Computed values

Calculations on Ga5NO6 (space group C2/m, monoclinic) (gap: G0W0, wavelength: 589, thickness: 500) with an independent-particle absorption spectrum (r2SCAN+rVV10, shifted to G0W0's gap) yield a calculated absorption onset relative to the band gap of 0.13 eV, an index of refraction n for 589 nm light of 1.91 and a Δn at 589 nm of 0.026.

With PBEsol, with faces that a learned potential relaxed and DFT didn't, we obtain for KY4In2N3 (space group R-3m) a nanoparticle formation energy ΔEf at a size of 5 nm, using slab models relaxed only with a machine-learned interatomic potential of -1.039 eV/atom.